Crystal	Space group	Case	Method	Result
(112̄0)-oriented Sn3 Sr1 Ti1 surface	P6₃/mmc	10.4 Å slab	GGA-PBEsol	DOS within ~0.2 eV of EF 0.759 states/eV per atom
(010)-oriented Ir1 La2 Mg4 Rh1 surface	Amm2	8.3 Å slab	r2SCAN+SOC	DOS within ~0.2 eV of EF 0.689 states/eV per atom
Sc5Bi	Cmmm	-	GGA-PBEsol	DOS within ~0.2 eV of EF 1.557 states/eV per atom
Ge2 Sn1	I4₁/amd	-	r2SCAN+D3(BJ)+SOC	DOS within ~0.2 eV of EF 0.044 states/eV per atom
Cu1 Ir1 Sr1 Zn1	R3m	-	r2SCAN+SOC	DOS within ~0.2 eV of EF 0.422 states/eV per atom; mean carrier speed at the Fermi energy 4.729 10⁵ m/s
NbNiSn	F-43m	-	DFT-LDA	DOS within ~0.2 eV of EF 1.236 states/eV per atom; mean carrier speed at the Fermi energy 2.335 10⁵ m/s
Al1 Mg1 Pd1 Pt1	F4̄3m	-	mBEEF	DOS within ~0.2 eV of EF 0.367 states/eV per atom; mean carrier speed at the Fermi energy 8.973 10⁵ m/s
S8 V1 Zr3	R3̄m	two-dimensional (2D) nanosheet, number of layers: 2	GGA-PBEsol	DOS within ~0.2 eV of EF 0.385 states/eV per atom; spin polarization P close to the Fermi level 98.41 %; largest atomic spin magnetic moment 1.006 μ_B
In1 Pd1 Rh1 Y1	F4̄3m	-	HISS	DOS within ~0.2 eV of EF 0.531 states/eV per atom; mean carrier speed at the Fermi energy 6.223 10⁵ m/s
titanium digermanide (TiGe₂)	P6₂22	(0001) surface plane, 11.3 Å slab	HSE	DOS within ~0.2 eV of EF 0.418 states/eV per atom
Al1 Ga3 N2 P2	R3m	-	DFT-LDA	DOS within ~0.2 eV of EF 0.079 states/eV per atom
(100)-oriented tetragonal SrNbO₃ surface	-	5.7 Å slab	GGA-PBEsol	DOS within ~0.2 eV of EF 0.531 states/eV per atom